## HCl-exposed hydroxylated wurtzite ZnO(0001) surface (initially 5.6 bridging OH per nm², 5.5 HCl per nm² adsorbed), 1.08 nm² surface cell
r2SCAN+rVV10 results
remark: a rebuilt layer, which a real surface needn't reach; the polar slab has an unscreened field
highest occupied level of the slab's upper half (relative to vacuum): -7.10 eV
lowest unoccupied level of the slab's upper half (relative to vacuum): -5.37 eV

## rearranged form of amorphous Si3N4 with F and NH, after replacing 1.7 N per nm² by 3 F each, 1.16 nm² surface cell
HSE06//r2SCAN+rVV10 results
remark: a rebuilt layer, which a real surface needn't reach; one patch of a glass that a learned potential made
highest occupied level of the slab's upper half (relative to vacuum): -7.32 eV
lowest unoccupied level of the slab's upper half (relative to vacuum): -1.98 eV

## initially bare In₂O₃(111) slab in the bixbyite structure with 5.1 O/nm² removed and 2 F added in place of each, 1.78 nm² surface cell
r2SCAN+rVV10 results
remark: a rebuilt layer, which a real surface needn't reach
highest occupied level of the slab's upper half (relative to vacuum): -7.70 eV
lowest unoccupied level of the slab's upper half (relative to vacuum): -5.68 eV

## initially clean amorphous InGaZnO₄ after adsorption of 6.0 HBr/nm², 1.16 nm² surface cell
r2SCAN+rVV10 results
remark: a rebuilt layer, which a real surface needn't reach; one patch of a glass that a learned potential made
highest occupied level of the slab's upper half (relative to vacuum): -7.17 eV
lowest unoccupied level of the slab's upper half (relative to vacuum): -5.93 eV

## hydroxylated rutile SnO2(110), with 4.7 terminal OH and 4.7 bridging OH per nm², after adsorbing 1.6 HF per nm², 1.29 nm² surface cell
r2SCAN+rVV10 results
remark: sensitive to the slab's thickness
highest occupied level of the slab's upper half (relative to vacuum): -7.40 eV
lowest unoccupied level of the slab's upper half (relative to vacuum): -5.12 eV

## H-terminated Si(100)-(2×1), one H per dimer atom, with 0.8 HF per nm² adsorbed, 1.18 nm² surface cell
r2SCAN+rVV10 results
remark: a rebuilt layer, which a real surface needn't reach; this method missed its lab check on level shifts
highest occupied level of the slab's upper half (relative to vacuum): -5.38 eV
lowest unoccupied level of the slab's upper half (relative to vacuum): -3.92 eV

## (101)-oriented anatase-phase TiO₂ with HBr adsorbed on its previously bare surface at an areal density of 3.4 nm⁻², 1.16 nm² surface cell
HSE06//r2SCAN+rVV10 results
highest occupied level of the slab's upper half (relative to vacuum): -7.96 eV
lowest unoccupied level of the slab's upper half (relative to vacuum): -5.38 eV

## Si₀.₅Ge₀.₅(100)(2×1) with one H per dimer atom, after H-to-I exchange of 3.3 H/nm², 1.23 nm² surface cell
HSE06//r2SCAN+rVV10 results
remark: one random arrangement of the alloy; r2SCAN+rVV10 missed its lab check on level shifts
highest occupied level of the slab's upper half (relative to vacuum): -6.05 eV
lowest unoccupied level of the slab's upper half (relative to vacuum): -4.25 eV

## restructured β-Ga₂O₃(010) surface, fluorinated with terminal and bridge-bonded F, onto which 1.5 HF per nm² have been adsorbed, 1.37 nm² surface cell
HSE06//r2SCAN+rVV10 results
remark: a rebuilt layer, which a real surface needn't reach
highest occupied level of the slab's upper half (relative to vacuum): -10.16 eV
lowest unoccupied level of the slab's upper half (relative to vacuum): -5.55 eV

## initially bare amorphous Al₂O₃ slab with 7.2 O/nm² removed and 2 Cl added in place of each, 1.11 nm² surface cell
r2SCAN+rVV10 results
remark: a rebuilt layer, which a real surface needn't reach; one patch of a glass that a learned potential made
highest occupied level of the slab's upper half (relative to vacuum): -8.34 eV
lowest unoccupied level of the slab's upper half (relative to vacuum): -3.55 eV

## initially bare α-quartz SiO2(0001), closed by siloxane bridges, after replacing 3.5 O per nm² by 2 Cl each, 1.44 nm² cell
HSE06//r2SCAN+rVV10 results
remark: a rebuilt layer, which a real surface needn't reach
highest occupied level of the slab's upper half (relative to vacuum): -9.30 eV
lowest unoccupied level of the slab's upper half (relative to vacuum): -1.57 eV

## initially clean m-HfO₂(001) with 8.5 HCl/nm² adsorbed (rearranged structure), 1.05 nm² surface cell
HSE06//r2SCAN+rVV10 results
remark: a rebuilt layer, which a real surface needn't reach
highest occupied level of the slab's upper half (relative to vacuum): -8.90 eV
lowest unoccupied level of the slab's upper half (relative to vacuum): -3.92 eV

## AlN(10-10), bare before modification, with each of 4.3 N per nm² replaced by 3 Br, 0.93 nm² surface cell
HSE06//r2SCAN+rVV10 results
remark: a rebuilt layer, which a real surface needn't reach
highest occupied level of the slab's upper half (relative to vacuum): -8.19 eV
lowest unoccupied level of the slab's upper half (relative to vacuum): -3.73 eV

## initially clean InP(110) after adsorption of 5.4 F atoms per nm², 1.47 nm² surface cell
HSE06//r2SCAN+rVV10 results
remark: a rebuilt layer, which a real surface needn't reach; r2SCAN+rVV10 missed its lab check on level shifts
highest occupied level of the slab's upper half (relative to vacuum): -6.13 eV
lowest unoccupied level of the slab's upper half (relative to vacuum): -4.27 eV

## 4H-SiC(0001), with one H on each top Si atom, after adsorbing 4.1 H per nm², 0.98 nm² surface cell
HSE06//r2SCAN+rVV10 results
remark: a rebuilt layer, which a real surface needn't reach; on the hexagonally stacked one of this polytype's two terraces; r2SCAN+rVV10 missed its lab check on level shifts
highest occupied level of the slab's upper half (relative to vacuum): -6.18 eV
lowest unoccupied level of the slab's upper half (relative to vacuum): -2.65 eV

## otherwise bare Y₂O₃(111) slab in the bixbyite structure carrying 9.3 adsorbed HCl per nm², 1.94 nm² surface cell
r2SCAN+rVV10 results
remark: a rebuilt layer, which a real surface needn't reach
highest occupied level of the slab's upper half (relative to vacuum): -7.76 eV
lowest unoccupied level of the slab's upper half (relative to vacuum): -3.23 eV

## GaN(0001), with OH on three in four of the top Ga atoms and H2O on the rest, after adsorbing 1.0 HCl per nm², 1.05 nm² cell
r2SCAN+rVV10 results
remark: the polar slab has an unscreened field; the starting surface has a lower form
highest occupied level of the slab's upper half (relative to vacuum): -6.93 eV
lowest unoccupied level of the slab's upper half (relative to vacuum): -3.43 eV

## p(2×2) asymmetric-dimer reconstruction of bare Ge(100), 1.28 nm² surface cell
HSE06//r2SCAN+rVV10 results
highest occupied level of the slab's upper half (relative to vacuum): -5.07 eV
lowest unoccupied level of the slab's upper half (relative to vacuum): -4.41 eV

## MgO(100), bare before modification, with each of 11.4 O per nm² replaced by 2 F, 1.41 nm² surface cell
HSE06//r2SCAN+rVV10 results
remark: a rebuilt layer, which a real surface needn't reach; the slab may be too thin
highest occupied level of the slab's upper half (relative to vacuum): -7.83 eV
lowest unoccupied level of the slab's upper half (relative to vacuum): -1.26 eV

## m-ZrO₂(-111) with 4.5 bridging OH nm⁻², after F substitution of 0.8 OH nm⁻², 1.33 nm² surface cell
HSE06//r2SCAN+rVV10 results
highest occupied level of the slab's upper half (relative to vacuum): -7.49 eV
lowest unoccupied level of the slab's upper half (relative to vacuum): -2.04 eV